Simulation summary

DD-r2SCAN run on monoclinic ZrO2 in P21/c, Ag on Zr's site, net spin 0 μB at charge +1 and 1 μB at charge 0 (remark: the same atoms are lower as another defect; the spin is unsure; one charge is never the lowest (negative U)) finished: configuration-coordinate difference ΔQ between the q = +1 and q = 0 equilibrium geometries = 4.09 amu^½ Å, maximum atomic displacement between charge states +1 and 0 = 0.70 angstrom
rev-vdW-DF2 run on decomposition of surface-bound CH₃CH(CH₃)OH to surface-bound CH₃CH(CH₂)OH and H on Ru(0001) with 9.8 coadsorbed CO per nm², in-plane cell area 1.02 nm² (remark: this method missed its lab check on clean surfaces' barriers) finished: forward activation barrier from the adsorbed reactant = 1.01 eV, coverage-induced shift of the transition-state energy from its clean-surface value, both relative to the gas phase = 0.28 eV
HSE06 run on theta-Al₂O₃, F_O-Hᵢ, charge -1, spin 1/2, on the O site with 3 Al at a mean 1.83 Å, about C1 symmetry, nucleus: O with 3 Al at 1.76 to 1.79 Å, 1.76 Å from the atom with the most spin (remark: this charge is never the stable one) finished: Fermi contact hyperfine coupling a_iso of ¹⁷O = -141 MHz, uniaxial hyperfine constant b of the oxygen-17 nucleus (A∥ = a + 2b) = -10.6 MHz, eQV_zz/h at the ¹⁷O nucleus = 2.89 MHz, asymmetry parameter of the electric-field-gradient (EFG) tensor = 0.43, integrated spin magnetization in the atom's Voronoi volume = 0.079 electrons, s contribution to the site's PAW-sphere spin magnetisation = 0.015 electrons
rev-vdW-DF2 run on Co(tmeda)Cl2 adsorbed on Co/Si-terminated CoSi2(110), tmeda: tetramethylethylenediamine (remark: some starts fell apart, so it may be short-lived) finished: adsorption zero-point energy difference, adsorbed minus free state = 0.04 eV, net Bader charge of the adsorbate = -0.54 e, ΔΦ upon adsorption (1 adsorbate per 1.62 nm²) = -1.28 eV, wavenumber of the stiffest harmonic adsorbate mode = 3061 cm-1
rev-vdW-DF2//r2SCAN+rVV10 run on bare Si(001)-2×1, reaction GeH3C4H9(g) → GeH2C4H9* + H* (dissociative adsorption) at neighbouring atoms of two dimers in one row (bare Si and bare Si), in-plane supercell area of 2.36 nm² (remark: not checked against measurements; a state with two lone dangling bonds may have a lower, spin-polarized form) finished: reaction energy relative to the separated reactants = -2.07 eV
r²SCAN run on amorphous In-Ga-Zn oxide (In:Ga:Zn = 2:1:2), O atom (bonded to 1 In, 1 Ga and 2 Zn at 1.84 to 2.39 Å), defect-free, quenched sample 6 (remark: such values missed their lab check; a learned potential made the glass) finished: ¹⁷O C_Q = 4.28 MHz, EFG tensor asymmetry = 0.57
HSE06 run on O on N's site with added H near the interface of Si3N4 on the polar faces of GaN, 1.4 Å deep in GaN, interface 1, Ga-face (0001) GaN/Si₃N₄ (remark: one site in one model; its depth differs with its charge; not checked against measurements) finished: Eb (>0 bound) vs. interstitial H at 4.9 Å in GaN, EF = E_VBM(GaN) = 0.72 eV, binding energy (bound if positive) versus interstitial H at a depth of 4.9 Å in GaN, Fermi energy at mid-gap of GaN = 0.72 eV
RPBE//rev-vdW-DF2 run on HCOOH(ads) → COOH(ads) + H(ads) on Mo(321) at a PhEt precoverage of 1.2 nm⁻², 1.67 nm² cell, PhEt: ethylbenzene (remark: the clean surface's cell may differ in width) finished: coverage-induced shift of the transition-state energy from its clean-surface value, both relative to the gas phase = 0.14 eV